Calculated properties

Fe2Pd (1 0 1) surface [I4/mmm] | r2SCAN | electron work function: 4.17 eV
Ge3SbTe2 (01-12) surface [P-3m1] | r2SCAN+rVV10 | electron work function: 4.73 eV
Ta8MoGa2Sn (0 1 0) surface [Cccm] | PBEsol | electron work function: 4.48 eV
TaO [Pm-3m], (310) surface | PBEsol | electron work function: 3.60 eV
scandium monosilicide (0 0 1) surface [I41/amd] | r2SCAN | electron work function: 2.56 eV
La2RuN3 (0 2 3) surface [C2/c] | r2SCAN+rVV10 | electron work function: 2.84 eV
V2Mo3 (11-20) surface [R-3m] | r2SCAN | electron work function: 4.61 eV
LiSrB2 (1 0 3) surface [I4/mmm] | r2SCAN+rVV10 | electron work function: 2.65 eV
NiAs-type IrSb (20-21) surface | PBEsol | electron work function: 4.58 eV
Hf2ZnGe2As2 [P-4m2], (112) surface | r2SCAN | electron work function: 4.31 eV
IrPtSb3 (2-1-13) surface [R-3] | r2SCAN | electron work function: 4.56 eV
TiNb2Cu (0 0 1) surface [P4/nmm] | r2SCAN | electron work function: 4.38 eV
TiRe4N3 [P-6m2], (0001) surface | r2SCAN | electron work function: 5.80 eV
TaPdPt2 [Pmmn], (101) surface | r2SCAN | electron work function: 5.10 eV
Sn3SbAs2 [P-3m1], (12-32) surface | r2SCAN+rVV10 | electron work function: 4.52 eV
Ge3NbN5 (0001) surface [P-3m1] | r2SCAN | electron work function: 5.46 eV
Li2PdGa (1 1 0) surface [F-43m] | r2SCAN | electron work function: 3.77 eV
ordered Mg0.2Cd0.8Cu (1 2 1) surface [P4/m] | r2SCAN | electron work function: 4.39 eV
YZn3 (1 0 1) surface [Pnma] | r2SCAN | electron work function: 3.67 eV
YMnCo4 [P63mc], (21-30) surface | r2SCAN | electron work function: 3.40 eV
LiCu2Sn (21-30) surface [P63/mmc] | r2SCAN | electron work function: 3.83 eV
Ti4SiN3 (01-18) surface [R-3m] | r2SCAN | electron work function: 3.19 eV
YNbB4 [Pmmm], (010) surface | r2SCAN | electron work function: 2.36 eV
LiScGe (30-31) surface [P-62m] | r2SCAN | electron work function: 3.60 eV